Simulation summary

C2 Hf1 Si1 (P3m1) by PET-OMAD-S+D3(BJ) (machine-learned potential) (remark: without LO-TO splitting) => top zone-centre optical mode 794 1/cm